Simulation summary

B3LYP-D4/C-PCM with no outer waters gives aqueous [TeF3(OH)] (seesaw, singlet) a shortest Te–F bond distance of 1.935 angstrom, a d_max(Te–F) of 2.017 angstrom and a Te–OH distance of 1.929 angstrom.